First-principles data

Task: estimate the transition-state theory on rev-vdW-DF2//r2SCAN+rVV10 result for the reaction Hf(NEtMe)4 → HfC12H32N4(H)* (in which the surface's O-H bond parts, with what it took from the surface in brackets; Hf(NEtMe)4 = tetrakis(ethylmethylamido)hafnium) at a full inhibitor layer of trimethoxy(propyl)silane (bound by Si(nPr)(OMe)3 + H* → SiC5H13O2* + CH4O; 2.5 per nm²) on a-HfO$_2$ (6.7 OH/nm²) (1.19 nm² supercell, gas pressure 10 Pa) (remark: not checked against measurements; an unconfirmed saddle; one patch of a glass that a learned potential made; other bonds change too; the product can fall back, so it assumes a further step that takes 1 s; with estimated vibrations).
Answer: lg(r$_{net}$ / s⁻¹) per site, competing pathways excluded, T = 250 °C -23.8 and lg(r$_{net}$ / s⁻¹) per site, competing pathways excluded, T = 350 °C -22.9

Task: estimate the transition-state theory on optB88-vdW//r2SCAN+rVV10 result for the reaction SiH3(NSi2H6) → SiH3* + NSi2H6* at a full inhibitor layer of aniline (bound by aniline → C6H6N* + ½ H2; 4.5 per nm²), less one molecule per cell, on bare TiN(100) surface (1.78 nm² supercell, gas pressure 10 Pa) (remark: not checked against measurements; from a constrained structure, not a true saddle; the product can fall back, so it assumes a further step that takes 1 s; the top may be a constrained point on the way into the layer; with estimated vibrations).
Answer: lg(r$_{net}$ / s⁻¹) per site, competing pathways excluded, T = 150 °C -7.0, lg(r$_{net}$ / s⁻¹) per site, competing pathways excluded, T = 250 °C -8.7 and lg(r$_{net}$ / s⁻¹) per site, competing pathways excluded, T = 350 °C -9.9

Q: What does transition-state theory on rev-vdW-DF2//r2SCAN+rVV10 give for the reaction Rh(acac)3 → C15H20O6Rh* + H* (by C-H scission; Rh(acac)3 = tris(acetylacetonato)rhodium) on bare Ru(0001) (1.57 nm² cell, gas at 10 Pa) (remark: this method missed its lab check on sticking probabilities; assumes that the H is carried off; crowded by its periodic images; the adsorbed molecule has a nearly broken bond; with estimated vibrations)?
A: The lg(r$_{net}$ / s⁻¹) per site, competing pathways excluded, T = 150 °C is 3.1, the lg(r$_{net}$ / s⁻¹) per site, competing pathways excluded, T = 250 °C is 4.0, the lg(r$_{net}$ / s⁻¹) per site, competing pathways excluded, T = 350 °C is 4.0 and the lg(r$_{net}$ / s⁻¹) per site, competing pathways excluded, T = 450 °C is 4.0.

Q: What does transition-state theory on ωB97M-V//r2SCAN+rVV10 give for the reaction O-H* + Hf(NEtMe)4 → O-Hf(NEtMe)3* + HNEtMe (Hf(NEtMe)4 = tetrakis(ethylmethylamido)hafnium) on OH-terminated α-cristobalite SiO$_2$(101) (single silanols, 4.9 OH/nm²) (1.63 nm² supercell, gas pressure 10 Pa) (remark: r2SCAN+rVV10 missed its lab check on sticking probabilities; an upper limit; no saddle was found)?
A: The lg(r$_{net}$ / s⁻¹) per site, competing pathways excluded, T = 150 °C is 4.1, the lg(r$_{net}$ / s⁻¹) per site, competing pathways excluded, T = 250 °C is 4.1, the lg(r$_{net}$ / s⁻¹) per site, competing pathways excluded, T = 350 °C is 4.0 and the lg(r$_{net}$ / s⁻¹) per site, competing pathways excluded, T = 450 °C is 4.0.

Q: What does transition-state theory on rev-vdW-DF2//r2SCAN+rVV10 give for the reaction RuCpEt(CO)2 → Ru(C5H5)Et(CO)* + CO* (RuCpEt(CO)2 = dicarbonyl(cyclopentadienyl)(ethyl)ruthenium) at a full inhibitor layer of aniline (bound by aniline → C6H6N* + ½ H2; 5.4 per nm²), less one molecule per cell, on bare Cu(111) surface (1.48 nm² supercell, gas pressure 10 Pa) (remark: not checked against measurements; a lower path may exist; a surface atom is drawn up, over an unknown barrier; from a constrained structure, not a true saddle; the final products' energy is unknown; the inhibitors move aside, over an unknown barrier; with estimated vibrations)?
A: The lg(r$_{net}$ / s⁻¹) per site, competing pathways excluded, T = 150 °C is -38.1, the lg(r$_{net}$ / s⁻¹) per site, competing pathways excluded, T = 250 °C is -31.2 and the lg(r$_{net}$ / s⁻¹) per site, competing pathways excluded, T = 350 °C is -26.4.

Task: estimate the transition-state theory on optB88-vdW//r2SCAN+rVV10 result for the reaction Ru(tmm)(CO)3 → C7H5O3Ru* + H* (by C-H scission; Ru(tmm)(CO)3 = tricarbonyl(trimethylenemethane)ruthenium) at a full inhibitor layer of aniline (bound by aniline → C6H6N* + ½ H2; 2.7 per nm²) on bare W(110) surface (1.48 nm² supercell, gas pressure 10 Pa) (remark: not checked against measurements; an unconfirmed saddle; assumes that the H is carried off; with estimated vibrations).
Answer: lg(r$_{net}$ / s⁻¹) per site, competing pathways excluded, T = 150 °C -13.6, lg(r$_{net}$ / s⁻¹) per site, competing pathways excluded, T = 250 °C -11.7 and lg(r$_{net}$ / s⁻¹) per site, competing pathways excluded, T = 350 °C -10.3